Simulation summary

monoclinic HfPd<sub>5</sub>Cu<sub>2</sub> [C2/m], neutral palladium on the copper site, 32-atom cell, from the pure elements / r²SCAN / E<sub>f</sub> 0.34 eV
hexagonal Ca<sub>6</sub>Pd<sub>2</sub>Ge [P-62m] / GGA-PBEsol / single-crystal elastic constant C33 60.17 GPa / single-crystal elastic constant C44 24.99 GPa / Poisson's ratio (Voigt–Reuss–Hill average) 0.327 / longitudinal wave velocity of the polycrystalline aggregate 4.122 km/s / polycrystalline transverse sound velocity 2.092 km/s / θ<sub>D</sub> from elastic constants 233.6 K
rhombohedral CsHSe [R3m], antimony replacing selenium, 1 in 16 / GGA-PBEsol / substitutional energy 2.54 eV
ScAl2CNO [R-3m] / r²SCAN / theoretical widest band gap in the vicinity of the Fermi level 0.445 eV / theoretical energy gap between occupied and unoccupied states 0.445 eV
tetragonal MgAg<sub>2</sub>SiS<sub>4</sub> [I-42m], (100) facet, 5.5 Å film / HSEsol / E<sub>vac</sub> − E<sub>CBM</sub> 3.13 eV
matlockite-type BaFI [P4/nmm], (100) facet, 11.5 Å film / HSE06@PBE / theoretical bandgap energy 4.51 eV
K2NiF4-type distrontium ruthenate / PBEsol+DMFT / largest paramagnetic-state d-shell local moment at long times 0.829 μ_B / maximum equal-time d-shell moment 1.730 μ_B
K2PtCl6-type K<sub>2</sub>RuBr<sub>6</sub> / DFT-LDA / density of states within about 0.4 eV of the Fermi energy 0.546 states/eV per atom / DOS spin polarization near E<sub>F</sub> -55.79 % / largest local spin magnetic moment μ<sub>spin</sub> 1.377 μ_B
Au8InSn2 [C2/m], (100) surface, 7.4 Å film / DFT-LDA (remark: doubtful: it includes the strain energy of another functional's geometry) / specific surface energy 1.03 J m-2
cubic magnesium germanide, gold replacing magnesium, 1 in 16 / HSE (remark: doubtful) / net magnetic moment of the simulation cell (spin only) 0.250 μ_B / largest local spin magnetic moment μ<sub>spin</sub> 0.023 μ_B
MoAl5 [P6322], Be substituting for Al (site 1 of 3), 1 in 40 / PBEsol+DMFT / largest paramagnetic-state d-shell local moment at long times 0.078 μ_B / maximum equal-time d-shell moment 1.730 μ_B
rhombohedral HfTiNi<sub>2</sub>Si<sub>2</sub> [R3m], neutral missing nickel atom (next to 3 Hf, 4 Si and 1 Ti), 24-atom cell / r²SCAN / mean outward displacement of first-shell atoms from the defect site -0.066 Å / largest displacement of a host atom 0.245 Å